Simulation summary

Sc2AuSi2 (scandium gold silicide) in C2/m was studied in r²SCAN, where its absorption cross section per particle volume (C_abs/V) for a small sphere immersed in water, 400 to 700 nm equals 14 μm²/μm³ and its absorption cross section per particle volume (C_abs/V) for a small sphere immersed in water, 700 to 1350 nm equals 6.8 μm²/μm³.

La2AgAu3 in Imm2 was studied in r²SCAN, where its DOS at EF equals 0.49 per eV per atom.

Within r²SCAN, YSiO2N in Cmcm is found to have a mean atoms-in-molecules (AIM) basin volume for Y of 12.8 Å^3, a mean atoms-in-molecules (AIM) basin volume for Si of 2.9 Å^3, a mean atoms-in-molecules (AIM) basin volume for O of 16.1 Å^3 and a mean atoms-in-molecules (AIM) basin volume for N of 16.6 Å^3.

Within r²SCAN, Ti2CO in I41/amd is found to have a modulus of rigidity (G) of 168 GPa, a Young's modulus of elasticity of 409 GPa, a Poisson ratio (ν) of 0.22, a density of 5.16 g/cc, a hydrostatic bulk modulus of 237 GPa and a universal anisotropy factor AU of 0.15.

Within r²SCAN, the Ca-Pd-Zn compound CaPdZn11 in C2/m is found to have a hyperbolic window width of 0.00 eV and an average imaginary part of the interband relative permittivity (800–2500 nm) of 59.

Within r2SCAN+rVV10, TaTe3 (tantalum telluride) in Cmcm is found to have a bare intraband plasma frequency ħω_p of 3.21 eV, an unscreened plasma energy (minimum over polarisation directions) of 1.39 eV, a lowest plasmon excitation energy of 18.92 eV, a solar energy absorption of an opaque layer of 55 %, a light transmittance τv of a 10 nm layer of 28 % and a hyperbolic window width of 0.36 eV.

SrZn2Ga2 in I4/mmm was studied in r²SCAN, where its L* (CIELAB colour) equals 76, its CIE 1976 a* coordinate equals -7, its colour coordinate b* equals -4 and its C* (CIELAB color) equals 8.

BaCaZnSb2 (barium calcium zinc antimonide) in Cmc21 was studied in r2SCAN+rVV10 shifted to the HSE06 gap, where its calculated absorption onset relative to the band gap equals 0.35 eV, its photon energy hν at the 10 per micron onset of direct absorption equals 2.06 eV, its α at 589 nm (direct transitions only) equals 12 per μm and its η_max of an ideal 0.5 μm thick solar cell (direct transitions only) equals 11.9 %.

CdZn3Te4 in P-43m was studied in r2SCAN+rVV10 shifted to the HSE06 gap, where its α at 589 nm (direct transitions only) equals 1.4 per μm and its η_max of an ideal 0.5 μm thick solar cell (direct transitions only) equals 20.2 %.

Within r2SCAN+U, Rb2KFeOF5 in I4mm is found to have a conduction-band density-of-states effective mass of 1.7 m_0, an electron effective density of states (Nc) at 300 K of 5.7e+19 per cm³, a separation between Ec↑ and Ec↓ of 1.37 eV, an effective mass of a hole (m*h) of 10 m_0, a mdh* of 14 m_0 and a 300 K effective density of valence-band states NV of 1.3e+21 per cm³.

Within r²SCAN, NiPdGe2 (nickel palladium germanide) in Pmn21 is found to have a DOS at EF of 0.28 per eV per atom.

BaSrFeO4 (barium strontium iron oxide) in Cmcm was studied in r2SCAN+U, where its resistivity × MFP, worst axis equals 530 ×10⁻¹⁶ Ω m² and its spin polarization of the current equals 100 %.

the Sr-Ag-Zn-Al compound SrAgZnAl2 in Imm2 was studied in r²SCAN, where its resistivity × MFP, worst axis equals 13.4 ×10⁻¹⁶ Ω m².

Within r2SCAN+U, SrAg2PuF8 in Pmmm is found to have an atomic volume of 15.5 Å³/atom.

Within r2SCAN+U, CsUBr6 (cesium uranium bromide) in R-3m is found to have a valence-band separation Ev1 − Ev2 within the VBM spin channel of 0.00 eV.

the Zr-Mn-Pt compound ZrMn2Pt9 in P4/mmm was studied in r²SCAN, where its resistivity × MFP, worst axis equals 15.5 ×10⁻¹⁶ Ω m² and its spin polarization of the current equals 3 %.

Within r2SCAN shifted to the HSE06 gap, RbNaSnO3 in C2/c is found to have a refractive index at 589 nm for light polarized along a of 1.73, a b-axis refractive index at 589 nm of 1.77 and a refractive index n for 589 nm light polarised normal to (001) of 1.78.

Within r²SCAN, the Y-Pd-In-Al compound Y3Pd3InAl2 in Amm2 is found to have a formation energy per atom of -0.90 eV/atom.

Ti2Mn3Co in R-3m was studied in r²SCAN, where its m(Ti) equals -1.24 μB, its m(Mn) equals 3.03 μB and its m(Co) equals 1.49 μB.

YAgSnS3 (yttrium silver tin sulfide) in Pnma was studied in r²SCAN, where its silver 4d occupation number per atom equals 9.8, its occupied Ag 4d band center relative to the valence band maximum equals -3.88 eV, its yttrium 4d occupation number per atom equals 1.8, its tin 5s occupation number per atom equals 1.9, its occupied Sn 5s band center relative to the valence band maximum equals -5.28 eV and its tin 5p occupation number per atom equals 1.6.

Within r2SCAN+rVV10, BiBr2F in Immm is found to have an average electron effective mass of 0.58 m_0.

CaHf15O31 (calcium hafnium oxide) in P1 was studied in HSE, where its calculated band-gap energy equals 5.11 eV.

LiCs2GeCl5 in Cmc21 was studied in r2SCAN+rVV10 shifted to the HSE06 gap, where its refractive index at 589 nm for light polarized along a equals 1.86, its b-axis refractive index at 589 nm equals 1.82 and its index of refraction along c at a wavelength of 589 nm equals 1.81.

Within r²SCAN, Pt4B (platinum boride) in Ccce is found to have a real dielectric function ε1(633 nm) of -7.5 and an imaginary permittivity ε″ at 633 nm of 17.

Within r²SCAN, Mg5PtZn4 in P4/mmm is found to have a DOS at EF with SOC of 0.28 per eV per atom and an atomization energy per atom with SOC of 2.20 eV/atom.

LuPS4 in P-1 was studied in r2SCAN+rVV10, where its formation energy per atom equals -1.17 eV/atom.

Ra2Ce2O5 in Pbam was studied in r2SCAN+U, where its EFG tensor eigenvalue Vzz for Ra equals 25.1 ×10²¹ V/m² and its asymmetry parameter η of the Ra EFG tensor equals 0.32.

Sn-119 Moessbauer spectrometry of Sn3P2O8 in P21/c was studied in r²SCAN, where its average Mössbauer isomer shift (IS) referenced to CaSnO3 or SnO2 equals 3.25 mm/s.

C15H9BrClN2O3Re in P-1 was studied in r2SCAN+rVV10, where its chlorine 3p occupation number per atom equals 5.1 and its occupied Cl 3p band center relative to the valence band maximum equals -3.38 eV.

Within r2SCAN+U, double perovskite ReMnCa2O6 is found to have a magnitude of the Mn quadrupole coupling constant of 24.8 MHz, a highest Mn NQR frequency of 7.15 MHz, an EFG tensor eigenvalue Vzz for Re of 12.6 ×10²¹ V/m², an asymmetry parameter η of the Re EFG tensor of 0.44, a magnitude of the Re quadrupole coupling constant of 591 MHz and a highest Re NQR frequency of 171 MHz.

Within HSE, SrAg6O4 (strontium silver oxide) in Pnna is found to have a calculated band-gap energy of 1.97 eV.

Within r²SCAN, Au6ZnGe (gold zinc germanide) in I4/mmm is found to have a DOS at EF with SOC of 0.31 per eV per atom.